Computed values

Ta_i in YAl3N4 [Cm, monoclinic] (alloy with an ordered atomic arrangement) was studied in DFT (r2SCAN) (remark: the guest may have taken a host atom's site; this charge state isn't settled), where its distance from the Ta atom to its nearest neighbour, N (charge +5) equals 1.89 Å, its distance from the Ta atom to its nearest neighbour, N (charge +4) equals 1.93 Å and its distance from the Ta atom to its nearest neighbour, N (charge +3) equals 1.94 Å.